Simulation summary

## C₄H₈BF₄LiO (No. 14)
r²SCAN+rVV10 results
lithium electric field gradient (Vzz): -0.114 ×10²¹ V/m²
Li-site field-gradient asymmetry parameter: 0.34
Li NQCC (absolute value): 0.110 MHz
position of the highest-frequency peak in the lithium NQR spectrum: 0.056 MHz
boron electric field gradient (Vzz): -0.51 ×10²¹ V/m²
B-site field-gradient asymmetry parameter: 0.21